First-principles data

dried a-SiO2 with strained, exposed Si sites and 1.4 free OH/nm², reaction PH3 → PH2* + H* (opening one of the surface's Si-O bonds), cell footprint 1.45 nm² / rev-vdW-DF2//r²SCAN+rVV10 (remark: r2SCAN+rVV10 missed its lab check on barriers; one patch of a glass that a learned potential made; the slab has a lower form) / activation energy from the adsorbed state: 1.01 eV / apparent activation energy relative to the separated reactants: 0.40 eV
otherwise H-terminated Ge(001)-(2×1), reaction SiH4(g) → SiH3* + H* (dissociative adsorption) at the two atoms of one dimer (bare Ge and bare Ge), cell cross-section 2.56 nm² parallel to the surface / r²SCAN+rVV10 (remark: this method missed its lab check on barriers) / activation barrier relative to the adsorbed state: 0.53 eV / TS energy vs. separated reactants: 0.20 eV / reverse activation barrier E_a(rev): 1.89 eV / maximum uphill energy along the reaction pathway, from any state to any later one: 0.53 eV